First-principles data

Task: estimate the ωB97M-V/SMD//B3LYP-D4 result for Int-1 on the aqueous F⁻ pathway breaking the Si-Ge bond of the cluster Si(OH)3-Ge(GeH3)3 (model of SiGe) (3 further explicit waters, etchant at 1 mol/L, associative path; at this point: adduct).
Answer: Si-Ge Wiberg bond order (bond to the leaving group) 0.64, intrinsic atomic orbital charge on the central Si 1.71 e, intrinsic atomic orbital charge on the leaving Ge -0.30 e and Si-F Wiberg bond order (new bond) 0.47

Q: What does ωB97M-V/SMD//B3LYP-D4 give for the intermediate in the aqueous oxidation of the Si-Ge bond of Si(OH)3-GeH3 (a cluster model of SiGe) by H2O2 with HF (3 further explicit waters, etchant at 1 mol/L, its parts already together, multistep oxidation; at this point: adduct)?
A: The Si-Ge Wiberg bond order (bond to the leaving group) is 0.82, the intrinsic atomic orbital charge on the central Si is 1.55 e and the intrinsic atomic orbital charge on the leaving Ge is 0.11 e.

Task: estimate the ωB97M-V/SMD//B3LYP-D4 result for the first transition state in the aqueous cleavage of the Si-Ge bond of Si(OH)-Ge at a corner of a ten-atom cage cut from silicon and capped with H, as on a (111) face, with Si elsewhere (a cluster model of SiGe) by HF (3 further explicit waters, etchant at 1 mol/L, associative path; at this point: Si-F forms and 2 H transfers).
Answer: Si-Ge Wiberg bond order (bond to the leaving group) 0.90, intrinsic atomic orbital charge on the central Si 0.78 e, intrinsic atomic orbital charge on the leaving Ge 0.01 e and Si-F Wiberg bond order (forming bond) 0.29

Q: What does ωB97M-V/SMD//B3LYP-D4 give for the third transition state in the aqueous cleavage of the Si-Ge bond of SiF3-Ge(SiH3)3 (a cluster model of SiGe) by F⁻ (3 further explicit waters, etchant at 1 mol/L, associative path; at this point: Si-Ge breaks)?
A: The Si-Ge Wiberg bond order (bond to the leaving group) is 0.05, the intrinsic atomic orbital charge on the central Si is 2.06 e and the intrinsic atomic orbital charge on the leaving Ge is -0.58 e.

Q: What does ωB97M-V/SMD//B3LYP-D4 give for the first transition state in the aqueous oxidation of the Si-Ge bond of Si(GeH3)2(OH)-GeH3 (a cluster model of SiGe) by H2O2 with F⁻ (3 further explicit waters, etchant at 1 mol/L, its parts already together, multistep oxidation; at this point: Si-O forms and H transfer)?
A: The Si-Ge Wiberg bond order (bond to the leaving group) is 0.92, the intrinsic atomic orbital charge on the central Si is 0.75 e, the intrinsic atomic orbital charge on the leaving Ge is 0.17 e and the Si-O Wiberg bond order (forming bond) is 0.20.

Task: estimate the ωB97M-V/SMD//B3LYP-D4 result for the first transition state in the aqueous cleavage of the Si-Ge bond of Si(GeH3)(OH)2-GeH3 (a cluster model of SiGe) by F⁻ (1 further explicit water, etchant at 1 mol/L, associative path; at this point: Si-F forms).
Answer: Si-Ge Wiberg bond order (bond to the leaving group) 0.90, intrinsic atomic orbital charge on the central Si 1.18 e, intrinsic atomic orbital charge on the leaving Ge 0.15 e and Si-F Wiberg bond order (forming bond) 0.13